LiCa2IO6 (R-3); DFT-r2SCAN; energy offset between the first and second valence bands: 0.08 eV
Rb3Pm2ErS6 (C2/m); r2SCAN+rVV10; energy offset between the first and second valence bands: 0.00 eV
P2TeO6F2 (P-3); r2SCAN+rVV10; energy offset between the first and second valence bands: 1.78 eV
Ba3ZnTiWO9 (P63mc); DFT-r2SCAN; energy offset between the first and second valence bands: 0.00 eV